{"formula": "TaRuCoAl", "sg": "F-43m, No. 216", "case": "Ir replacing Co, site fraction 1/8", "xc": "PET-OMat-S (machine-learned potential)", "substitution energy [eV]": -0.6}
{"formula": "hexagonal GeSb4Te7", "case": "Lu replacing Sb (site 1 of 2), site fraction 1/12", "xc": "r²SCAN+rVV10", "remark": "doubtful", "substitution energy [eV]": -3.3}
{"formula": "MgAlB4", "sg": "P6/mmm", "case": "Sn substituting for Mg, 1 in 4", "xc": "DFT-HSE06", "remark": "doubtful: it includes the strain energy of another functional's geometry", "substitution energy [eV]": 3.2}
{"formula": "ordered Hf0.875Ti0.125C", "sg": "C2/m, No. 12", "case": "Sc replacing Hf (site 4 of 4), site fraction 1/14", "xc": "DFT-HSE06", "substitution energy [eV]": 1.3}
{"formula": "LaPbO2Cl", "sg": "P21/m, No. 11", "case": "Ba replacing La, site fraction 1/6", "xc": "vdW-DF2", "remark": "doubtful: it includes the strain energy of another functional's geometry", "substitution energy [eV]": 3.4}
{"formula": "Sc2HfN3", "sg": "P-3m1, No. 164", "case": "C replacing N (next to 3 Hf and 3 Sc), site fraction 1/12", "xc": "SevenNet-l3i5 (machine-learned potential)", "substitution energy [eV]": 2.0}
{"formula": "TiPt6Ga", "sg": "P4/mmm, No. 123", "case": "Fe replacing Pt (next to 2 Ga, 8 Pt and 2 Ti), site fraction 1/24", "xc": "DFT-PBEsol", "substitution energy [eV]": 0.6}
{"formula": "TiCoGe", "sg": "Pnma, No. 62", "case": "Al replacing Ge, site fraction 1/8", "xc": "DFT-HSE06", "substitution energy [eV]": 0.6}
{"formula": "LaAuCuGa2", "sg": "Cmme, No. 67", "case": "Li replacing Au, site fraction 1/6", "xc": "r²SCAN+rVV10", "substitution energy [eV]": 0.4}
{"formula": "Y2Ni3ZnGe4", "sg": "P-4m2", "case": "In substituting for Zn, 1 in 4", "xc": "DFT-r2SCAN", "substitution energy [eV]": 0.7}
{"formula": "MoCoGa", "sg": "F-43m", "case": "Ir substituting for Co, 1 in 8", "xc": "DFT-r2SCAN", "substitution energy [eV]": -0.4}
{"formula": "PtNi2Cu3Al6", "sg": "P4mm, No. 99", "case": "Co replacing Ni (site 1 of 2), site fraction 1/8", "xc": "MACE-MPA-0 (machine-learned potential)", "substitution energy [eV]": 0.1}
{"formula": "Cd4HgS3Te2", "sg": "Cm, No. 8", "case": "As replacing Te (next to 2 Cd and 2 Hg), site fraction 1/6", "xc": "WC", "remark": "doubtful: it includes the strain energy of another functional's geometry", "substitution energy [eV]": 1.0}
{"formula": "Sr4PSe2", "sg": "P21/m, No. 11", "case": "Sb replacing P, site fraction 1/4", "xc": "BLYP", "remark": "doubtful: it includes the strain energy of another functional's geometry", "substitution energy [eV]": -0.2}
{"formula": "MgAgCuIn", "sg": "F-43m, No. 216", "case": "Zn replacing In, site fraction 1/8", "xc": "DFT-PBEsol", "remark": "doubtful", "substitution energy [eV]": -0.1}
{"formula": "Mg2Ga", "sg": "P31c, No. 159", "case": "Ge replacing Ga (9-fold site), site fraction 1/18", "xc": "DFT-r2SCAN", "remark": "doubtful: the cells may differ in a second way, such as a distortion that only some of them made, so their differences needn't come from the stated change", "substitution energy [eV]": 0.0}
{"formula": "D024 TiPt3", "sg": "P63/mmc", "case": "Bi substituting for Pt (site 1 of 2), 1 in 24", "xc": "MACE-MPA-0 (machine-learned potential)", "substitution energy [eV]": 2.3}
{"formula": "Cu2ZnAlSe4", "sg": "I-42m, No. 121", "case": "Sn replacing Al, site fraction 1/4", "xc": "r²SCAN+rVV10+SOC", "substitution energy [eV]": 1.2}
{"formula": "AgAsS", "sg": "Pnma, No. 62", "case": "Bi replacing As, site fraction 1/8", "xc": "SOGGA", "substitution energy [eV]": 0.1}
{"formula": "L12 Pd3Sn", "case": "Mo replacing Pd, site fraction 1/24", "xc": "MS1", "remark": "doubtful: it includes the strain energy of another functional's geometry", "substitution energy [eV]": 2.0}
{"formula": "SrLa4", "sg": "I4/mmm, No. 139", "case": "Ta replacing Sr, site fraction 1/5", "xc": "PET-OMat-S (machine-learned potential)", "substitution energy [eV]": 2.5}
{"formula": "Cd2SnO4", "sg": "Pbam", "case": "C substituting for O (5-fold site), 1 in 16", "xc": "DFT-HSE06", "substitution energy [eV]": 7.6}
{"formula": "hexagonal LiO", "sg": "P63/mmc", "case": "Sc substituting for Li (site 1 of 2), 1 in 16", "xc": "PET-OMat-S (machine-learned potential)", "substitution energy [eV]": -3.3}
{"formula": "Ti3AlN2 MAX phase", "case": "Mo replacing Ti (6-fold site), site fraction 1/24", "xc": "DFT-HSE06", "substitution energy [eV]": 3.2}